First-principles data

| Compound | Space group | Case | Method | Remark | Energy of cleavage [J/m^2] |
|---|---|---|---|---|---|
| monoclinic ordered Hf$_{0.2}$Zr$_{0.8}$Se$_{2}$ | C2/m | atomically thin sheet, N = 2 layers | PET-OMat-S+D3(BJ) (machine-learned potential) | - | 0.47 |
| Ge2ZrF8 | C2/m | sheet, 2 layers | r2SCAN+rVV10 | - | 0.24 |
| rhombohedral dibismuth tritelluride | R3m | atomically thin sheet, 1 monolayer | DFT (LDA) | - | 0.28 |
| tetragonal OsO$_{2}$Cl$_{2}$ | I4/mmm | atomically thin sheet, N = 3 layers | rVV10 | doubtful | 0.37 |
| orthorhombic CuZnBi | Cmcm | atomically thin sheet, 1 monolayer | r2SCAN+D3(BJ) | doubtful: the k-mesh, or the interpolation on it, may be too coarse | 0.48 |
| orthorhombic SnSi$_{4}$C$_{3}$Ge$_{2}$ | Imm2 | atomically thin sheet, N = 2 layers | r2SCAN+rVV10 | doubtful: two programs disagree under rev-vdW-DF2 | 0.36 |
| rhombohedral Li$_{2}$OsCl$_{6}$ | R-3 | atomically thin sheet, N = 2 layers | rVV10 | - | 0.28 |
| monoclinic BiSb$_{3}$Se$_{4}$Te$_{2}$ | Cm | atomically thin sheet, N = 3 layers | HSE06+D3 | - | 0.23 |